First-principles data

Within r²SCAN, zinc substituted for silicon at the coincidence interface between silicon-terminated CoSi$_{2}$(111) and tantalum-terminated WC-structured TaN(0001) (1 solute per 0.86 nm², 7:12 surface unit cell match, twist angle 10.9°, TaN strain -2.2% and -2.2%) (remark: not checked against measurements; an idealized interface, with no sites tried inside the TaN) is found to have an E$_{seg}$ at the most stable segregation site, relative to a substitutional site in bulk CoSi$_{2}$ (negative if bound) of -0.58 eV.

Ru substituting for Co at the Σ5 (310)[001] symmetric tilt grain boundary in fluorite CoSi$_{2}$ (solute coverage of one atom per 0.89 nm²) was studied in r²SCAN (remark: not checked against measurements), where its E$_{seg}$ at the most stable segregation site, relative to a substitutional site in bulk CoSi$_{2}$ (negative if bound) equals -1.34 eV.

Within r²SCAN, copper substituted for silicon at the coincidence interface between silicon-terminated CoSi$_{2}$(111) and ruthenium (0001) (area per solute 0.86 nm², surface cell ratio 7:13, relative rotation 5.2°, residual Ru strain 2% / 2%) (remark: not checked against measurements; an idealized interface, with no sites tried inside the Ru) is found to have an E$_{seg}$ at the most stable segregation site, relative to a substitutional site in bulk CoSi$_{2}$ (negative if bound) of -0.49 eV.

Within RPBE, Ti substituting for Si at the coincidence interface of Si-terminated CoSi2(111) with Ti(0001) (area per solute 0.86 nm², surface cell ratio 7:12, relative rotation 10.9°, residual Ti strain -2.2% / -2.2%) (remark: not checked against measurements; an idealized interface, with no sites tried inside the Ti; the partner has distorted; the interface was relaxed in a higher electronic state) is found to have an E$_{seg}$ at the most stable segregation site, relative to a substitutional site in bulk CoSi$_{2}$ (negative if bound) of -0.30 eV.